half-Heusler HfPdSn (F-43m), (100) face, terminated by a half layer of Pd, with HfSn beneath, from the bulk band edges
functional: DFT-HSE06
electron affinity: 3.76 eV